DFT results

At the r2SCAN+rVV10 level, nitromagnesite (Mg(NO3)2·6H2O) shows an elastic constant (C46) of -1.8 GPa.
At the r2SCAN+rVV10 level, Bi3AsS3 (space group P21/m) shows a mean Bader basin volume (Bi) of 24.0 Å³, a mean Bader basin volume (As) of 27.5 Å³ and a mean Bader basin volume (S) of 29.8 Å³.
At the r²SCAN level, Sr2PbF6 (space group #71) shows a distance to the next valence band of 1.63 eV.
At the r2SCAN + SOC level, TlAgSeO4 (space group #82) shows a valence spin splitting of 56 meV and a conduction spin splitting of 69 meV.
According to r²SCAN, Sc6CO3N2 (space group #12) has a states at the Fermi level per eV per atom of its element (Sc 3d) of 0.38, a states at the Fermi level per eV per atom of its element (C 2p) of 0.054, a states at the Fermi level per eV per atom of its element (O 2p) of 0.044 and a states at the Fermi level per eV per atom of its element (N 2p) of 0.038.
According to r²SCAN, Mg5NiPd4 (space group #123) has a formation energy of -0.59 eV per atom.
According to HSE, iron(III) oxyfluoride (FeOF) (space group #14) has a calculated least direct gap of 3.73 eV.
At the r²SCAN level, the 119Sn Mössbauer spectrum of CuSnP2 (space group #122) shows an isomer shift against CaSnO3 or SnO2 (Sn) of 1.81 mm/s, a quadrupole splitting (Sn) of -0.02 mm/s, a field gradient Vzz (Sn) of 0.26 ×10²¹ V/m² and a field gradient's asymmetry (Sn) of 0.00.
At the r²SCAN level, Na5H7S4O18 (space group #2) shows a nearest neighbours (H–O) of 0.97 Å, a nearest neighbours (S–O) of 1.44 Å and a nearest neighbours (Na–O) of 2.24 Å.
According to r²SCAN, Ho3Rh3Ga8 (space group #71) has a volume of 17.6 Å³ per atom.
According to r²SCAN, Sr3Ag2Al4 (space group #12) has an absorption of a small sphere in water (400 to 700 nm) of 24 μm²/μm³ and an absorption of a small sphere in water (700 to 1350 nm) of 6.1 μm²/μm³.
At the r2SCAN+rVV10 level, PdZr2Se6 (space group #12) shows a unscreened plasma energy of free electrons of 2.29 eV, a least unscreened plasma energy over polarisations of 0.37 eV, a lowest plasmon of 19.30 eV, a sunlight absorbed by an opaque piece of 63 %, a daylight through a 10 nm film of 39 % and a width of hyperbolic range of 0.48 eV.
According to r²SCAN, Y5As2O10Cl (space group #12) has an electrons per atom (filled shells, Y 4d) of 1.2, a band centre from the valence band top (filled shells, Y 4d) of -3.10 eV, an electrons per atom (filled shells, As 4s) of 1.3, a band centre from the valence band top (filled shells, As 4s) of -6.90 eV, an electrons per atom (filled shells, As 4p) of 1.7 and a band centre from the valence band top (filled shells, As 4p) of -4.14 eV.
According to r²SCAN, Ti6IrZn (space group #38) has a mean Bader basin volume (Ti) of 13.3 Å³, a mean Bader basin volume (Ir) of 29.0 Å³ and a mean Bader basin volume (Zn) of 20.3 Å³.
At the r2SCAN+rVV10 level, PdTe2O5 (space group #15) shows a hole mass (along c) of 1.9 m_e and a hole mass (along b) of 3.9 m_e.
According to r²SCAN, Li3NdBi2 (space group #164) has a formation energy of -0.84 eV per atom.
According to r2SCAN+rVV10, In2ZrF6 (space group #164) has a mean Bader charge (In) of 0.87 e, a mean Bader charge (Zr) of 2.89 e and a mean Bader charge (F) of -0.77 e.
At the r²SCAN level, GdSn2 (space group #63) shows a mean Bader charge (Gd) of 1.39 e and a mean Bader charge (Sn) of -0.70 e.
According to HSE, NaPb2MoF8 (space group P2/m) has a calculated least direct gap of 3.49 eV.
At the r²SCAN level, Sc3Ni6Al2 (space group #229) shows a shear modulus of 70.2 GPa, a Young's modulus of 177 GPa, a Poisson ratio of 0.26, a density of 5.73 g/cm³, a hydrostatic bulk modulus of 124 GPa and a universal anisotropy index of 0.47.
According to r²SCAN, CoPtCu (space group P4/nmm) has a sizes of spin moments (with spin-orbit coupling, Co) of 2.10 μB, a sizes of spin moments (with spin-orbit coupling, Pt) of 0.20 μB and a net spin moment (with spin-orbit coupling) of 2.17 μB per formula unit.
At the r²SCAN level, Ag4TeSe (space group Amm2) shows an electrons per atom (filled shells, Se 4p) of 4.9 and a band centre from the Fermi level (filled shells, Se 4p) of -3.44 eV.
At the r²SCAN level, FeGe4P4 (space group P1) shows a nearest neighbours (Fe–P) of 2.26 Å and a nearest neighbours (Ge–P) of 2.30 Å.
According to r²SCAN, YMgAu2Al2 (space group #164) has a shear modulus of 43.5 GPa, a Young's modulus of 113 GPa, a Poisson ratio of 0.30, a density of 8.01 g/cm³, a hydrostatic bulk modulus of 88.0 GPa and a universal anisotropy index of 0.40.